Computed values

| Compound | Space group | Functional | Result | measured |
|---|---|---|---|---|
| tetragonal EuAg2Si2 | #139 | r2SCAN | absorption of a small sphere in water (400 to 700 nm) 19 μm²/μm³; absorption of a small sphere in water (700 to 1350 nm) 9.7 μm²/μm³ | - |
| monoclinic CaCu2Sn2 | #12 | r2SCAN | computed band gap with spin-orbit coupling 0.00 eV | - |
| orthorhombic BaAgScSe3 | #63 | r²SCAN+rVV10 shifted to the HSE06 gap | computed onset above band gap 0.31 eV; onset of direct absorption at 10 per μm 2.88 eV; direct absorption at 589 nm 1.8 per μm; efficiency of an ideal solar cell 0.5 μm thick by direct absorption 16.5 % | - |
| monoclinic Cs5Ce2F12 | #12 | r²SCAN+U | site moments (Ce) 0.49 μB | - |
| rhombohedral Bi2Te3 | #160 | r²SCAN+rVV10 | mean electron mass 0.14 m_e | Bi2Te3 (tetradymite, R-3m): electron mass 0.58 m_e (density-of-states) |
| monoclinic Tl2PbSnCl6 | #14 | r²SCAN+rVV10 | volume 30.2 Å³/atom | - |
| orthorhombic Ba2Ag3P4 | #72 | r2SCAN | reflectance (450 nm) 38 %; reflectance (550 nm) 34 %; reflectance (633 nm) 30 %; reflectance (650 nm) 29 % | - |
| trigonal C6H15SSb | #159 | r²SCAN+rVV10 | mean Bader charge (C) -0.20 e; mean Bader charge (Sb) 1.66 e; mean Bader charge (H) 0.03 e; mean Bader charge (S) -0.94 e | - |